Computed values

Q: What does RPBE give for Mo_Si at the Σ5 (310)[001] STGB in fluorite-type CoSi2 (boundary loaded with 1.12 solute atoms per nm²) (remark: not checked against measurements; a lower structure may exist)?
A: The segregation energy at the most favourable site relative to the corresponding bulk CoSi2 site, negative if bound is -0.75 eV.